KLiMnCl6 [P312], (11-20) surface, 9.3 Å film by HSE06 -> total magnetic moment per atom 0.33 μB per atom
TaFe4Al3 (110) [P4/mmm], 4.1 Å film by PBEsol -> total magnetic moment per atom 0.72 μB per atom
CrRuIrGa [F-43m], (110) surface, 8.4 Å film by PBEsol (remark: not the ground state) -> total magnetic moment per atom 0.47 μB per atom
YMn3Al4O12 [Im-3] by LDA (remark: not the ground state) -> total magnetic moment per atom 0.60 μB per atom
ordered CrSeCl0.5I0.5 [Pmm2], freestanding sheet, 1 layer by HSEsol -> total magnetic moment per atom 1.00 μB per atom
FeCoPt2 [I4/mmm] by BEEF-vdW -> total magnetic moment per atom 1.38 μB per atom
Ba2LaRhO6 (110) [Fm-3m], 9.0 Å film by r²SCAN -> total magnetic moment per atom 0.20 μB per atom
CeZn2Al2 (100) [I4/mmm], 6.2 Å film by PBEsol (remark: doubtful) -> total magnetic moment per atom 0.08 μB per atom
Fe3SnGe (10-11) [R-3m], 8.5 Å film by r²SCAN -> total magnetic moment per atom 1.52 μB per atom
NaCl-type erbium monosulfide by r²SCAN (remark: not the ground state) -> total magnetic moment per atom 1.22 μB per atom
Cr5Ir (110) [P4/mmm], 6.0 Å film by optB88-vdW (remark: doubtful) -> total magnetic moment per atom 0.30 μB per atom
CrRhAs (10-10) [P-62m], 16.6 Å film by PBEsol (remark: not the ground state) -> total magnetic moment per atom 1.15 μB per atom
RbMnCl3 [P4/mbm] by BLYP (remark: not the ground state) -> total magnetic moment per atom 1.00 μB per atom
Hf5VRu4 (110) [P4/mmm], 6.8 Å film by PBEsol (remark: doubtful) -> total magnetic moment per atom 0.12 μB per atom
MnFeSi2 (100) [P2_1], 13.3 Å film by HSE06 -> total magnetic moment per atom 1.13 μB per atom
Fe3Co5 (11-20) [P3m1], 4.9 Å film by HSE06 (remark: doubtful: the cells may differ in a second way, such as a distortion that only some of them made, so their differences needn't come from the stated change) -> total magnetic moment per atom 2.38 μB per atom
FeCo6Pd [P3m1] by PBEsol -> total magnetic moment per atom 1.55 μB per atom
L21 MnCu2Al (110), 8.3 Å film by PBEsol -> total magnetic moment per atom 0.94 μB per atom
K2NiCl4 [I4/mmm] by PBEsol -> total magnetic moment per atom 0.03 μB per atom
Ba2FeBiO6 (110) [Fm-3m], 5.8 Å film by r²SCAN+rVV10 (remark: not the ground state) -> total magnetic moment per atom 0.30 μB per atom
CrCoGe [Cmcm] by PBEsol -> total magnetic moment per atom 0.74 μB per atom
Fe3Al (triiron aluminide) [I4/mmm], (100) face, 6.0 Å film by HISS (remark: doubtful: the run may have ended in a false, metastable or unconverged electronic or spin state) -> total magnetic moment per atom 2.11 μB per atom
BaMnWO6 (11-20) [P312], 10.2 Å film by r²SCAN -> total magnetic moment per atom 0.33 μB per atom
MnCu3Al4 [P4/mmm], (110) surface, 10.3 Å film by PBEsol -> total magnetic moment per atom 0.29 μB per atom
SrCaLaFe3O9 [P3m1] by SCAN -> total magnetic moment per atom 0.79 μB per atom
Zr5RuCo4 (110) [P4/mmm], 6.7 Å film by r²SCAN -> total magnetic moment per atom 0.20 μB per atom
VNbO4 [C2/c] by PBEsol -> total magnetic moment per atom 0.33 μB per atom
CoGaGe (100) [P4/nmm], 9.8 Å film by LDA -> total magnetic moment per atom 0.00 μB per atom
V4Fe5Al [P4/mmm], (110) surface, 6.0 Å film by r²SCAN (remark: doubtful) -> total magnetic moment per atom 0.34 μB per atom
Co4NiPtAl6 [C2/m] by HSE06 -> total magnetic moment per atom 0.30 μB per atom
Co3NiO8 [R-3m], freestanding sheet, 2 layers by LDA -> total magnetic moment per atom 0.21 μB per atom
CaFeGe2O6 [C2/c] by r²SCAN -> total magnetic moment per atom 0.40 μB per atom